Ti<sub>4</sub>SbN<sub>2</sub>S (P-6m2); PET-MAD-S 1.6 (machine-learned potential); B<sub>0</sub> 148 GPa
Rh<sub>12</sub>Nb<sub>3</sub>Ta (Im-3m); MACE-MPA-0 (machine-learned potential); B<sub>0</sub> 271 GPa
PtSrO<sub>3</sub> (R-3); SevenNet-0 (machine-learned potential); B<sub>0</sub> 106 GPa
Ni<sub>5</sub>Fe (Cmmm); MEAM (force field); B<sub>0</sub> 183 GPa